Simulation summary

With vdW-DF2, we obtain for a cobalt substitutional on gallium (Co_Ga) in indium gallium zinc oxide InGaZnO4 (space group R3m) (sublattice concentration 1/4) a net spin moment of the cell of 2 μB and a largest spin moment on one atom of 1.671 μB.

With DFT-r2SCAN, we obtain for the (100) facet of cesium gadolinium telluride CsGdTe4 (space group P4/nbm) (film thickness 10.2 Å) a magnetic moment of 1.17 μB/atom.

Calculations on a titanium substitutional on niobium (Ti_Nb) in Ta3NbMo4 intermetallic (space group P4/mmm) (sublattice concentration 1/4) with DFT-PBEsol yield a substitution energy of 0.11 eV.

With optB88-vdW, we obtain for the hafnium zirconium sulfide HfZr2S6 (space group P-3m1) a calculated gap between filled and empty levels of 0.000 eV.

Calculations on a neutral platinum-on-palladium antisite defect (Pt_Pd) (site 1 of 3) in Pt3Pd5 intermetallic (space group R-3m) (32-atom supercell, Pt-rich conditions) with DFT-PBEsol yield a formation energy of -0.07 eV.

Calculations on a (100) film of CePd2Si2 (about 8 Å thick, with La for the outermost Ce) with DFT-HSE06 (remark: doubtful) yield a work function of 3.86 eV.

Calculations on a (100) film of Rh2CoSe6 (about 9 Å thick (on the ordered crystal's own axes), with Te for the outermost Se) with DFT-r2SCAN yield a calculated band gap of 0.00 eV.

Calculations on CsLiHgSe2 (space group I-4m2) with DFT-PBEsol yield a bulk modulus of 25 GPa.